Computed values

Mg6Ti2TaO5N4 in P-3m1 by r2SCAN meta-GGA -> smallest principal value of ħω_p 0.01 eV, principal plasma energy ratio ħω_p,mid/ħω_p,max 1, solar absorptance α_s (flat surface) 54 %, visible light transmission (VLT) at 200 nm film thickness 3 %, −ε_1/ε_2 at 555 nm 0.25, optical reflectivity at a wavelength of 555 nm 32 %
B24H4La3Sr2 in I4/mmm, tetragonal by r2SCAN meta-GGA -> smallest principal value of ħω_p 0.40 eV, principal plasma energy ratio ħω_p,mid/ħω_p,max 1, solar absorptance α_s (flat surface) 54 %, visible light transmission (VLT) at 10 nm film thickness 75 %, −ε_1/ε_2 at 633 nm 0.00, optical reflectivity at a wavelength of 633 nm 12 %
NbS4 in P4/mcc, tetragonal by r2SCAN meta-GGA -> smallest principal value of ħω_p 2.26 eV, principal plasma energy ratio ħω_p,mid/ħω_p,max 0.52, solar absorptance α_s (flat surface) 63 %, visible light transmission (VLT) at 10 nm film thickness 48 %, −ε_1/ε_2 at 633 nm 0.00, optical reflectivity at a wavelength of 633 nm 34 %
Ag6Ge4Mg3O12 in C2/m, monoclinic by r2SCAN meta-GGA -> smallest principal value of ħω_p 0.01 eV, principal plasma energy ratio ħω_p,mid/ħω_p,max 1, solar absorptance α_s (flat surface) 53 %, visible light transmission (VLT) at 10 nm film thickness 97 %, −ε_1/ε_2 at 633 nm 0.00, optical reflectivity at a wavelength of 633 nm 55 %
Ca2S3Y in P-3m1, trigonal by r2SCAN+rVV10 -> smallest principal value of ħω_p 1.63 eV, principal plasma energy ratio ħω_p,mid/ħω_p,max 1, solar absorptance α_s (flat surface) 58 %, visible light transmission (VLT) at 10 nm film thickness 93 %, −ε_1/ε_2 at 1550 nm 2.86, optical reflectivity at a wavelength of 1550 nm 74 %
GaHfN2 in P3m1, trigonal by r2SCAN+rVV10 -> smallest principal value of ħω_p 1.81 eV, principal plasma energy ratio ħω_p,mid/ħω_p,max 1, solar absorptance α_s (flat surface) 52 %, visible light transmission (VLT) at 10 nm film thickness 56 %, −ε_1/ε_2 at 633 nm 0.10, optical reflectivity at a wavelength of 633 nm 49 %
La4Se4I in I4/m by r2SCAN+rVV10 -> smallest principal value of ħω_p 2.77 eV, principal plasma energy ratio ħω_p,mid/ħω_p,max 0.61, solar absorptance α_s (flat surface) 63 %, visible light transmission (VLT) at 200 nm film thickness 3 %, −ε_1/ε_2 at 555 nm 0.00, optical reflectivity at a wavelength of 555 nm 16 %
N3Sc2Zr in Immm, orthorhombic by r2SCAN+rVV10 -> smallest principal value of ħω_p 5.51 eV, principal plasma energy ratio ħω_p,mid/ħω_p,max 1, solar absorptance α_s (flat surface) 40 %, visible light transmission (VLT) at 10 nm film thickness 94 %, −ε_1/ε_2 at 633 nm 1.32, optical reflectivity at a wavelength of 633 nm 53 %
hafnium nitride in P63/mmc, hexagonal by r2SCAN meta-GGA -> smallest principal value of ħω_p 4.82 eV, principal plasma energy ratio ħω_p,mid/ħω_p,max 0.81, solar absorptance α_s (flat surface) 22 %, visible light transmission (VLT) at 10 nm film thickness 45 %, −ε_1/ε_2 at 633 nm 2.07, optical reflectivity at a wavelength of 633 nm 83 %
NO2Ti2 in C2/m, monoclinic, wavelength: 555, thickness: 200 by DFT (PBEsol) -> smallest principal value of ħω_p 2.29 eV, principal plasma energy ratio ħω_p,mid/ħω_p,max 0.90, energy width ΔE of the transparent range above the lowest plasmon resonance 0.00 eV, optical reflectivity at a wavelength of 555 nm 21 %, −ε_1/ε_2 at 555 nm 0.00, color coordinate L* 52
F2NSc2 in P-3m1, trigonal by r2SCAN meta-GGA -> smallest principal value of ħω_p 0.37 eV, principal plasma energy ratio ħω_p,mid/ħω_p,max 1, solar absorptance α_s (flat surface) 48 %, visible light transmission (VLT) at 200 nm film thickness 17 %, −ε_1/ε_2 at 555 nm 0.00, optical reflectivity at a wavelength of 555 nm 18 %
Ga2O3Ta in P-31m, trigonal by r2SCAN+rVV10 -> smallest principal value of ħω_p 2.25 eV, principal plasma energy ratio ħω_p,mid/ħω_p,max 1, solar absorptance α_s (flat surface) 35 %, visible light transmission (VLT) at 10 nm film thickness 72 %, −ε_1/ε_2 at 633 nm 2.94, optical reflectivity at a wavelength of 633 nm 64 %
Y2H3F in Pn-3m by r2SCAN meta-GGA -> smallest principal value of ħω_p 3.75 eV, principal plasma energy ratio ħω_p,mid/ħω_p,max 1, solar absorptance α_s (flat surface) 57 %, visible light transmission (VLT) at 10 nm film thickness 49 %, −ε_1/ε_2 at 633 nm 0.00, optical reflectivity at a wavelength of 633 nm 25 %
Sr2IrO4 in I41/acd by r2SCAN meta-GGA -> smallest principal value of ħω_p 0.19 eV, principal plasma energy ratio ħω_p,mid/ħω_p,max 1, solar absorptance α_s (flat surface) 74 %, visible light transmission (VLT) at 10 nm film thickness 70 %, −ε_1/ε_2 at 633 nm 0.00, optical reflectivity at a wavelength of 633 nm 18 %
LiOSr in P4/nmm, tetragonal by r2SCAN meta-GGA -> smallest principal value of ħω_p 1.29 eV, principal plasma energy ratio ħω_p,mid/ħω_p,max 1, solar absorptance α_s (flat surface) 59 %, visible light transmission (VLT) at 10 nm film thickness 85 %, −ε_1/ε_2 at 633 nm 0.00, optical reflectivity at a wavelength of 633 nm 13 %
CaO2Sc in Fd-3m, cubic by r2SCAN meta-GGA -> smallest principal value of ħω_p 4.56 eV, principal plasma energy ratio ħω_p,mid/ħω_p,max 1, solar absorptance α_s (flat surface) 26 %, visible light transmission (VLT) at 10 nm film thickness 89 %, −ε_1/ε_2 at 633 nm 4.10, optical reflectivity at a wavelength of 633 nm 83 %